Calculated properties

Formula	System	Method	Remark	Φn(P away from electrode) − Φn(P toward electrode) [eV]
short-circuited IrAl(001)/Zn0.67Mg0.33O(0001)/IrAl(001) capacitor with a wurtzite film and Al-terminated electrodes	film 8 cation planes thick, ordered alloy with zigzag chains of the rarer cation, CsCl-type IrAl electrodes strained to fit it, single polarization domain	PBEsol with a finer k-mesh on r2SCAN+rVV10 geometries	the same calculation in r2SCAN+rVV10 missed its lab check; the electrode is strained by up to 6.2%; an interface reacted; a band edge is near the Fermi level in r2SCAN+rVV10, so carriers may spill into the film; includes any change in the interface's bonding	-0.55
short-circuited ZrB2(0001)/Pca2_1-HfO2(001)/ZrB2(0001) heterostructure with each electrode terminated by its B plane	8-cation-layer monodomain film, abrupt interfaces, AlB2-type ZrB2 electrodes strained to match, cubic fluorite as the polarization reference	RPBE on r2SCAN+rVV10 geometries	the same calculation in r2SCAN+rVV10 missed its lab check; includes any change in the interface's bonding	-1.11